{"formula": "EuPd₂Bi₂", "sg": "#129", "xc": "r²SCAN+rVV10", "net spin moment [Bohr magnetons per atom]": 0.00}